Simulation summary

Si-I, substitutional S dopant complexed with Ni in an interstitial position (S$_\text{Si}$–Ni$_\text{i}$), N↑ − N↓ equivalent to 1 μB at q = +1 and 0 μB at q = 0, higher-lying local minimum at q = +1 / DFT-r2SCAN (remark: it has rearranged away from the named sites; this method missed its lab check) / transition level above valence band (+1/0): 0.23 eV / transition level below conduction band (+1/0): 0.54 eV